Computed values

Calculations on NbRuAl<sub>2</sub> [P4/mmm] with rev-vdW-DF2 yield a theoretical bandgap of 0.00 eV.
Calculations on Sn3Bi2Se6 [P-31m] with r2SCAN+rVV10 yield a theoretical bandgap of 0.00 eV.
With HSE12s, we obtain for Mo<sub>4</sub>WRu [P4/mmm] a theoretical bandgap of 0.00 eV.
With HSE06, we obtain for K<sub>2</sub>CuCl [Cmcm] a theoretical bandgap of 0.00 eV.
Calculations on Mg<sub>2</sub>CdZnTe<sub>4</sub> [Cm] (-1.5% strain applied along the [010] axis) with HSE06 yield a theoretical bandgap of 2.28 eV.
Calculations on SO<sub>3</sub> [P2<sub>1</sub>/c] (ε<sub>biax</sub> = +2.25% in the (001) plane) with DD-RSH-CAM yield a theoretical bandgap of 10.88 eV.
With HSE06, we obtain for InCu<sub>4</sub>Sn [F-43m] (lattice fixed to that of AgCu<sub>4</sub>Sn) a theoretical bandgap of 0.00 eV.
Calculations on NaAg2ScCl6 [R-3] with DD-r2SCANH yield a theoretical bandgap of 6.01 eV.